Simulation summary

Q: What does DFT-PBEsol give for Ru<sub>2</sub>Al<sub>3</sub> [I4/mmm]?
A: The lowest zone-center optical phonon frequency (negative if imaginary) is 145.6 1/cm.